Calculated properties

1. a-SiO2 with a surface OH coverage of 4.1 per nm², reaction O-H* + MoCl5 → O-MoCl4* + HCl at a full inhibitor layer of 2,2,6,6-tetramethyl-3,5-heptanedione (enol) (bound by Hthd + OH* → C11H19O2* + H2O; 1.4 per nm²), 1.45 nm² slab cell, gas phase at 10 Pa: transition-state theory on r²SCAN+rVV10 (remark: not checked against measurements; one patch of a glass that a learned potential made; the reference layer relaxed to a lower form; the slab has a lower form; with estimated vibrations) log10 of the net rate per site in s⁻¹, ignoring competing reactions (250 °C) -5.3, log10 of the net rate per site in s⁻¹, ignoring competing reactions (400 °C) -4.5, log10 of the net rate per site in s⁻¹, ignoring competing reactions (550 °C) -3.9
2. Al2O3(0001) (α phase, clean surface), surface Al atom (bonded to 3 O, and to I of the adsorbate; 0.3 Å above the adsorbate-free surface's top heavy atom) beside intact adsorbed SiH2I2, adsorbed at an areal density of 0.73/nm²: r²SCAN on r²SCAN+rVV10 geometries (remark: at best metastable, as a reacted form is lower) Bader charge of Al (ground state) 2.44 e, Bader charge of Al (with the core hole, counting its charge) 2.70 e
3. Al(CH3)Cl2/W(110): detailed balance with unit sticking on r²SCAN+rVV10//rev-vdW-DF2 (remark: the same calculation in rev-vdW-DF2 missed its lab check on binding energies; some starts fell apart, so it may be short-lived) log10 of the desorption rate constant in s⁻¹ (200 °C) -10.6, log10 of the desorption rate constant in s⁻¹ (300 °C) -5.8, log10 of the desorption rate constant in s⁻¹ (400 °C) -2.5
4. Kr–Kr pair (neutral atoms, isolated), lowest-energy electronic solution found, vs. two non-interacting atoms: scalar-relativistic Hartree-Fock (remark: the same calculation in r2SCAN missed its lab check on noble gases' repulsion below 80 eV) interaction energy (0.7 Å apart) 664.3 eV, interaction energy (0.8 Å apart) 415.1 eV, interaction energy (0.9 Å apart) 275.6 eV, interaction energy (1 Å apart) 189.5 eV, interaction energy (1.1 Å apart) 132.2 eV, interaction energy (1.2 Å apart) 93.63 eV
5. neutral loss of NCO on electron ionization of gaseous WF5(NCO) (products: WF5⁺ + NCO + 2 e⁻): B2GP-PLYP-D3(BJ)//ωB97X-D3(BJ) (remark: not checked against measurements) thermochemical threshold energy at 0 K 12.95 eV
6. the Ni vacancy on Ni/Si-terminated L12 Ni3Si(110), ideal cut, lowest-energy termination: RPBE (remark: not checked against measurements; uses lower magnetic states in which it wasn't relaxed) effective formation energy (against the bulk, stoichiometric crystal at 300 °C) 0.40 eV
7. InGaZnO4 [P2/m], Zn on In's site, with its cations ordered, on the In site with 6 O neighbours at a mean 2.19 Å, net spin 1 μB at charge 0 and 0 μB at charge -1, in a metastable form at charge -1: DFT-HSE06 (remark: such values missed their lab check) effective phonon energy (charge 0, along the 0/-1 configuration coordinate) 37 meV, relaxation energy (charge -1, from the geometry of charge 0) 0.66 eV, Huang Rhys factor (charge -1, from the geometry of charge 0) 14, effective phonon energy (charge -1, along the 0/-1 configuration coordinate) 40 meV, emission width at 0 K (electron capture at charge 0) 0.45 eV
8. reactant complex of the gas-phase reaction CH3C(O)OH + Si(O)(OSiH3)2 → Si(OH)(OSiH3)2(OC(O)(CH3)), singlet; second reactant: a molecular model of a silanone, which is an Si=O; surface modeled: silica: r²SCAN-D4//ωB97X-D3(BJ) (remark: not checked against measurements) enthalpy at 298 K relative to the separated reactants -131.4 kJ/mol